Calculated properties

Within r2SCAN+rVV10, a free-standing porous h-BN monolayer (one six-atom ring missing, 6 edge atoms capped with one H each) interacting with a single CH<sub>4</sub> molecule (at the transition state for passing through) is found to have an aperture widening (mean in-plane retreat of the nearest H atoms from the guest) of 0.06 Å and an aperture widening (mean in-plane retreat of the nearest B atoms from the guest) of 0.14 Å.